r2SCAN+rVV10 run on bare Si0.5Ge0.5(100), with buckled dimers (p(2×2)), Al atom (in C2H6Al; bonded to 2 C, and to Ge and Si of the surface) of reacted AlMe3 (split into C2H6Al (on Ge and Si) and CH3 (on Si)), coverage 0.82 per nm² (remark: one random arrangement of the alloy; other products may be lower) finished: shortest bond length Al-C = 1.94 Å, longest bond length Al-C = 2.28 Å, bond length Al-Ge (to the surface) = 2.40 Å, bond length Al-Si (to the surface) = 2.55 Å, height above the adsorbate-free surface's top heavy atom = 0.6 Å